Computed values

1. magnesia, substitutional Sn on the Mg site, net spin 0 μB at charge +2 and 1 μB at charge +1: DD-r2SCAN (remark: one charge is never the lowest (negative U); such values missed their lab check) Franck–Condon relaxation energy in charge state +2 after a vertical transition from charge state +1 1.82 eV, S (q = +2, from the q = +1 geometry) 22, effective mode energy in charge state +2, one-dimensional +2/+1 configuration coordinate 83 meV, Franck–Condon relaxation energy in charge state +1 after a vertical transition from charge state +2 1.65 eV, S (q = +1, from the q = +2 geometry) 21, effective mode energy in charge state +1, one-dimensional +2/+1 configuration coordinate 77 meV